PBEsol predicts that Sc5SbSe5 [C2/m] has a bulk modulus of 70 GPa. PBEsol predicts that Sc2AlN3 [C2/m] has a bulk modulus of 223 GPa. PBEsol gives RhPt₂Pd₈ [C2/m] a bulk modulus of 228 GPa. PET-OMat-S (machine-learned potential) gives Zr₂TiPt₄Si₄ [Immm] a bulk modulus of 179 GPa. PBEsol predicts that La₃Pt₂NiSn₃ [P6̄2m] has a bulk modulus of 100 GPa. GFN1-xTB (tight binding) predicts that Al5As2P2Sb [Imm2] has a bulk modulus of 69 GPa. PET-MAD-S 1.6 (machine-learned potential) predicts that VW₂GeSi₅ [Fmm2] has a bulk modulus of 186 GPa. r2SCAN predicts that Mg₃PdAl₃Ge₂ [P6̄2m] has a bulk modulus of 84 GPa. PBEsol predicts that Ta6TiC7 [R-3m] has a bulk modulus of 331 GPa. MACE-MPA-0 (machine-learned potential) predicts that ordered In₀.₅Al₀.₅P₀.₂₅Sb₀.₅As₀.₂₅ [Cmm2] has a bulk modulus of 56 GPa. SevenNet-0 (machine-learned potential) gives Zr₃TaAl₂C₂ [Cm] a bulk modulus of 126 GPa. vdW-DF3-opt1 gives Ba2TiSnO6 [Fm-3m] a bulk modulus of 164 GPa. LDA gives PbAtI [Cm] a bulk modulus of 17 GPa. PET-OMat-S (machine-learned potential) gives Ni3Cu4 [R3m] a bulk modulus of 169 GPa. PBEsol predicts that Co₄Ni₅Pt [Amm2] (remark: doubtful: it relaxed to a cell whose proportions differ from the given one's by over 8%) has a bulk modulus of 238 GPa. SevenNet-l3i5 (machine-learned potential) gives MgPb₂S₂Se [P3̄m1] a bulk modulus of 57 GPa. PBEsol predicts that Fe₅Ni₇ [C2/m] has a bulk modulus of 215 GPa. r2SCAN predicts that CuAlSeTe [Cc] has a bulk modulus of 63 GPa. PET-MAD-S 1.6 (machine-learned potential) gives TiTa₄W₅ [P4/mmm] a bulk modulus of 191 GPa. PBEsol predicts that SrNi2Zn3 [P6/mmm] has a bulk modulus of 92 GPa. PET-OMat-S (machine-learned potential) predicts that Fe12Al3Ga [Imm2] has a bulk modulus of 120 GPa. PBEsol gives TlZnCl3 [C2/m] a bulk modulus of 14 GPa. PBEsol gives ScMo₅ [Cmmm] a bulk modulus of 220 GPa. MACE-MPA-0 (machine-learned potential) gives Ta₂CuCo₃Al₃ [Amm2] a bulk modulus of 174 GPa.